Simulation summary

When O<sub>i</sub><sup>0</sup> in Bi<sub>2</sub>GaHf<sub>6</sub> (space group P-62m) (27-atom simulation cell) is calculated with HSE06 hybrid DFT, the density of states within about 0.4 eV of the Fermi level is 0.298 states/eV per atom.
When Au substituting for Rh in YRhPdIn (space group F-43m) (1 in 8) is calculated with HSE06 hybrid DFT, the density of states within about 0.4 eV of the Fermi level is 0.507 states/eV per atom.
When 4Hb-tantalum disulphide is calculated with DFT-LDA, the density of states within about 0.4 eV of the Fermi level is 0.529 states/eV per atom.
We ran r2SCAN meta-GGA on Fe<sub>Mn</sub> in phi-Al<sub>10</sub>Mn<sub>3</sub> (sublattice concentration 1/6) and found that its density of states within about 0.4 eV of the Fermi level is 0.372 states/eV per atom, its spin polarisation near the Fermi level is -14.40 %, its net spin moment of the cell is 10.83 μB and its largest spin moment on one atom is 2.173 μB.
When O<sub>N</sub> in NScZr (space group P3m1) (sublattice concentration 1/9) is calculated with r2SCAN meta-GGA, the density of states within about 0.4 eV of the Fermi level is 0.706 states/eV per atom.
When CoGaMnTa (space group F-43m) is calculated with DFT (PBEsol), the density of states within about 0.4 eV of the Fermi level is 0.509 states/eV per atom.
We ran HSE06 hybrid DFT on Va<sub>Ge</sub><sup>0</sup> in Ba<sub>3</sub>Ge<sub>2</sub>Zn<sub>4</sub> (space group C2/m) (27-atom simulation cell) (remark: doubtful: the average over energy may be far from the value at the Fermi level itself, and can even change the other way) and found that its density of states within about 0.4 eV of the Fermi level is 0.514 states/eV per atom.
When B<sub>Ge</sub> (site 4 of 4) in Ge<sub>7</sub>Sn<sub>5</sub> (space group P-4m2) (sublattice concentration 1/14) is calculated with r2SCAN meta-GGA, the density of states within about 0.4 eV of the Fermi level is 0.129 states/eV per atom.
When Va<sub>La</sub><sup>0</sup> (12-fold site) in Ga<sub>2</sub>La<sub>2</sub>Ni<sub>3</sub> (space group P2<sub>1</sub>/m) (28-atom simulation cell) is calculated with r2SCAN meta-GGA, the density of states within about 0.4 eV of the Fermi level is 0.616 states/eV per atom.
We ran r²SCAN+rVV10 on a neutral C interstitial in BaCo2B2 (space group I4/mmm) (25-atom cell) and found that its density of states within about 0.4 eV of the Fermi level is 0.433 states/eV per atom.
We ran r2SCAN meta-GGA on Y3Cu8Ga (space group Cm) and found that its density of states within about 0.4 eV of the Fermi level is 0.508 states/eV per atom.
We ran r²SCAN+SOC on Ga<sub>Sn</sub> in PdPt<sub>6</sub>Sn (space group P4/mmm) (sublattice concentration 1/4) and found that its density of states within about 0.4 eV of the Fermi level is 0.921 states/eV per atom.
When Al<sub>8</sub>Nb<sub>23</sub>Re (space group I-4m2) is calculated with HSE06 hybrid DFT, the density of states within about 0.4 eV of the Fermi level is 0.933 states/eV per atom.
When C<sub>S</sub> in 1T-niobium(IV) sulfide (doped with 2.78% carbon) is calculated with HSE06 hybrid DFT (remark: doubtful: the cells may differ in a second way, such as a distortion that only some of them made, so their differences needn't come from the stated change), the density of states within about 0.4 eV of the Fermi level is 0.351 states/eV per atom.
When W substituting for Ta in K3ScTa2O9 (space group P-3m1) (16.7% W) is calculated with r2SCAN meta-GGA, the density of states within about 0.4 eV of the Fermi level is 0.499 states/eV per atom.
When BaMg2AgIn (space group Fmm2) is calculated with r2SCAN meta-GGA, the density of states within about 0.4 eV of the Fermi level is 0.684 states/eV per atom.